r2SCAN run on LuPbRh (space group P-62m, #189) finished: V/N = 20.9 A^3/atom